First-principles data

| Formula | Space group | Case | Method | Result |
|---|---|---|---|---|
| wurtzite indium antimonide | P6<sub>3</sub>mc | uniaxially strained by +2.4% along [11-20] | DFT-PBE | lowest zone-center optical phonon frequency (negative if imaginary) 28.63 cm^-1 |
| trigonal SrBiSbO<sub>6</sub> | P312 | - | DFT-PBEsol | lowest zone-center optical phonon frequency (negative if imaginary) 106.5 cm^-1; one-third of the trace of the high-frequency dielectric tensor 4.007; polarization-averaged long-wavelength refractive index 2.002 |
| tetragonal MnFeCo<sub>3</sub>Pt<sub>3</sub> | P4mm | - | PET-OMat-S (machine-learned potential) | lowest zone-center optical phonon frequency (negative if imaginary) 91.05 cm^-1 |
| α-PbO | P4/nmm | -1.5% biaxial strain in the (001) plane | DFT (LDA) | lowest zone-center optical phonon frequency (negative if imaginary) 87.90 cm^-1 |
| BaK2S2 | P-3m1 | - | PBE+D3(BJ) | lowest zone-center optical phonon frequency (negative if imaginary) 84.26 cm^-1 |
| tetragonal Ga<sub>2</sub>AsBi | P-4m2 | - | SevenNet-0 (machine-learned potential) | lowest zone-center optical phonon frequency (negative if imaginary) 58.31 cm^-1 |
| MnNbBi2 | P-3m1 | - | PET-OMat-S (machine-learned potential) | lowest zone-center optical phonon frequency (negative if imaginary) 92.82 cm^-1 |
| Re2AlB2 | Cmmm | - | SevenNet-l3i5 (machine-learned potential) | lowest zone-center optical phonon frequency (negative if imaginary) 70.29 cm^-1 |